YMn2Ge2 (I4/mmm), (103) surface, no spin by r²SCAN -> surface energy γ 1.06 J/m^2
BiScSe3(001) slab (P21/m, no. 11) by r²SCAN -> surface energy γ 0.27 J/m^2
Y2GeO2(102) slab (I4/mmm, no. 139) by r²SCAN -> surface energy γ 0.74 J/m^2
weberite-type cadmium pyroantimonate(010) slab by r²SCAN -> surface energy γ 1.53 J/m^2
FeCo3Ge (Cmcm), (100) surface by r²SCAN -> surface energy γ 2.02 J/m^2
SrScPt(001) slab (P4/nmm, no. 129) by r2SCAN+rVV10 -> surface energy γ 0.43 J/m^2
Hf10Ga3Sb3(11-22) slab (P-62m, no. 189) by r²SCAN -> surface energy γ 1.65 J/m^2
Al5Si(131) slab (Cmmm, no. 65) by r²SCAN -> surface energy γ 0.83 J/m^2
Y4GeS3(100) slab (I4/mmm, no. 139) by r2SCAN+rVV10 -> surface energy γ 0.89 J/m^2
Cu3Mo2O8(OH)2(01-1) slab (P-1, no. 2) by r2SCAN+U -> surface energy γ 0.39 J/m^2
Na6UMo4O18(01-1) slab (P-1, no. 2) by r²SCAN -> surface energy γ 0.31 J/m^2
CaRh2Si(10-10) slab (P63/mmc, no. 194) by r²SCAN -> surface energy γ 1.58 J/m^2